Computed values

Calculations on a FeF₂(010) slab (Pbcn) (11.5-Å-thick slab) with BEEF-vdW (remark: not the ground state) yield a VBM depth below vacuum of 5.33 eV.
With DFT (PBEsol), we obtain for an isolated sheet of ZnB₂C₈N₈ a VBM depth below vacuum of 9.77 eV.
Calculations on a Sc₃BC₃(110) slab (P4/mmm) (4.7-Å-thick slab) with DFT (r2SCAN) yield a VBM depth below vacuum of 3.54 eV.
With vdW-DF-cx, we obtain for an isolated sheet of PbClI (P3m1) (N = 3 layers) (remark: doubtful) a VBM depth below vacuum of 5.87 eV.
With hybrid DFT (HSE06), we obtain for the (11-20) surface of Pb3Se2Te (P-3m1) (8.8 Å film) a VBM depth below vacuum of 5.08 eV.
With DFT (r2SCAN), we obtain for a Cs₂RuO₂Cl₄(101) slab (I4/mmm) (11.6-Å-thick slab) a VBM depth below vacuum of 6.35 eV.
Calculations on a Be₂Zn₃SSe₄(010) slab (Cm) (3.8-Å-thick slab) with DFT (r2SCAN) yield a VBM depth below vacuum of 6.34 eV.
With HSE12s, we obtain for a FeTeO₃F(001) slab (P2₁/c) (12.3-Å-thick slab) (remark: not the ground state) a VBM depth below vacuum of 7.00 eV.
Calculations on a L-Mg₂NF(001) slab (5.0-Å-thick slab) with hybrid DFT (HSE06) yield a VBM depth below vacuum of 4.44 eV.
With DFT (LDA), we obtain for an In₂HfSiO₇(010) slab (Cm) (13.2-Å-thick slab) a VBM depth below vacuum of 7.13 eV.
With hybrid DFT (HSE06), we obtain for a VGeO₄(110) slab (I4₁md) (8.9-Å-thick slab) a VBM depth below vacuum of 7.65 eV.
Calculations on a Cs₃AuO(101̄0) slab (P6₃/mmc) (20.1-Å-thick slab) with hybrid DFT (HSE06) yield a VBM depth below vacuum of 3.55 eV.